Ir8La2Ca2As5P3 (Imm2) was studied in PET-OMat-S (machine-learned potential), where its maximum zone-centre vibrational frequency of the computational cell equals 343.3 cm-1.
Within BEEF-vdW, neutral antisite scandium on the platinum sublattice (11-fold site) in Pt5ScP (P4/mmm) (calculated in a cell of 28 atoms) is found to have an electronic DOS in a window of about ±0.4 eV centered on the Fermi energy of 0.328 states/eV per atom.
Silicon-site lead (site 5 of 6) in SnSi6C2Ge5 (R3m) (1 of 18 replaced) was studied in GFN1-xTB (tight binding), where its electronic DOS in a window of about ±0.4 eV centered on the Fermi energy equals 0.118 states/eV per atom.
Al2PSb (R-3m) was studied in GGA-PBEsol, where its electronic DOS in a window of about ±0.4 eV centered on the Fermi energy equals 0.344 states/eV per atom.
Within GGA-PBEsol, germanium-site silicon (site 1 of 3) in AgPd3La2Ge4 (C222) (1 of 12 replaced) is found to have a substitution energy of -0.17 eV.
Within vdW-DF3-opt2, AlRu4Ti5 (P4/mmm) is found to have a calculated band gap Eg of 0.00 eV.
Within WC, a Sn4Ir(1 0 0) slab (P4/nbm) (9.5 Å thick) (remark: doubtful) is found to have an electronic DOS in a window of about ±0.2 eV centered on the Fermi energy of 0.677 states/eV per atom.
Within r²SCAN, Lu substituting for Ba in Ba2LaRuO6 (R-3) (1 in 6) (remark: not the ground state; doubtful) is found to have a net spin magnetization integrated over the cell of 8 μB.
Palladium-site nickel (site 2 of 4) in Zn2Pd9W (P4/mmm) (1 of 36 replaced) was studied in r²SCAN, where its lattice parameter a equals 3.866 Å, its cell length c equals 11.72 Å, its average bond length at the dopant site (12 nearest neighbors) equals 2.694 Å and its change in cell volume per atom equals -0.468 %.
Within r2SCAN+D3(BJ), a neutral interstitial carbon atom in GaZnCuY3Mg3 (P3) (calculated in a cell of 27 atoms) is found to have an electronic DOS in a window of about ±0.4 eV centered on the Fermi energy of 0.657 states/eV per atom.
A two-dimensional crystal of ReMoS2Se2 (Pm) (1 ML) was studied in r2SCAN+D3(BJ), where its enthalpy of formation equals -0.51 eV per atom.
Within HSEsol, mercury-site gallium in Hg2Ba (Imma) (1 of 16 replaced) is found to have an electronic DOS in a window of about ±0.4 eV centered on the Fermi energy of 0.595 states/eV per atom.
ZrCoSi (Pnma) was studied in r2SCAN+SOC, where its electronic DOS in a window of about ±0.4 eV centered on the Fermi energy equals 0.655 states/eV per atom.
AlFe4W (F-43m) was studied in PBEsol+DMFT, where its max. long-lived d moment (PM state) equals 0.867 μB and its largest instantaneous d-electron local moment equals 1.976 μB.
Within PET-OMat-S (machine-learned potential), Al2AgPtTi2 (P-6m2) is found to have a bulk modulus K of 129 GPa.
Within r²SCAN, MoTi8Si3C3 (Cmcm) (widely separated impurity pair) is found to have an electronic DOS in a window of about ±0.4 eV centered on the Fermi energy of 0.525 states/eV per atom and a defect–defect interaction energy (negative if attractive) of 0.198 eV.
Be2HgZn3Te6 (Cm) was studied in LDA, where its calculated widest gap in the density of states around EF equals 1.016 eV and its calculated energy gap between occupied and unoccupied states equals 1.016 eV.
The (11-20) surface of CaAg2S2 (P-3m1) (8.3 Å film) was studied in GGA-PBEsol, where its CBM depth below vacuum equals 3.67 eV.
Within HSE, aluminum-site silicon (site 1 of 4) in Al7P6As (Imm2) (1 of 14 replaced) is found to have a calculated widest gap in the density of states around EF of 1.926 eV and a calculated energy gap between occupied and unoccupied states of 0.000 eV.
Within GGA-PBEsol, a neutral Y interstitial in Y6NiSb2 (P-62m) (27-atom cell) (remark: doubtful) is found to have a net spin magnetization integrated over the cell of 0.000 μB.
Hf substituting for Sc in ScAgGa (P63/mmc) (1 in 12) was studied in GGA-PBEsol, where its electronic DOS in a window of about ±0.4 eV centered on the Fermi energy equals 0.631 states/eV per atom.
Within GGA-PBEsol, Sn substituting for As (site 4 of 4) in In7GaAs8 (P2) (1 in 16) (remark: doubtful) is found to have a substitution energy of 1.17 eV.
Within r2SCAN+D4, a neutral sulfur interstitial in GaIn7Se6S2 (P3m1) (48-atom simulation cell, with respect to the elemental phases) is found to have a formation enthalpy of 0.86 eV.
The (100) surface of CoNi2Cu (I4/mmm) (3.5 Å film) was studied in GGA-PBEsol, where its E_vac − EF equals 4.95 eV.
Within BEEF-vdW, Ru12MoW3 (Pmm2) is found to have an electronic DOS in a window of about ±0.4 eV centered on the Fermi energy of 1.027 states/eV per atom.
Within r²SCAN, neutral antisite vanadium on the manganese sublattice in a sheet of Mn3VTe8 (calculated in a cell of 36 atoms) (remark: doubtful: the moment doesn't fit the electron count, so bands are partly filled on this k-mesh) is found to have a calculated energy gap between occupied and unoccupied states of 0.000 eV.
Within r2SCAN-L, a CoMgAs(0 1 0) slab (Pnma) (7.9 Å thick) (remark: doubtful: it includes the strain energy of another functional's geometry) is found to have a surface formation energy of 1.09 J/m^2.
The (11-20) surface of InGa4N2As3 (R3m) (5.6 Å film) was studied in N12 (remark: doubtful: the cell's symmetry or starting geometry may have kept it from a lower structure), where its IP equals 4.65 eV.
Within GGA-PBEsol, TiGeO4 (P2_1/c) is found to have a volume of 10.0 A^3/atom.
Within r²SCAN, the (10-11) surface of La2Pd6In (P-3m1) (3.9 Å film) is found to have a surface formation energy of 1.14 J/m^2.
Within r²SCAN, cadmium-site platinum in SnCdCu2Te4 (I-42m) (1 of 4 replaced) is found to have a substitution energy of 1.20 eV.
Tellurium-site bismuth (site 4 of 6) in HgCdTe2 (P3m1) (1 of 24 replaced) was studied in r²SCAN, where its substitution energy equals 1.24 eV.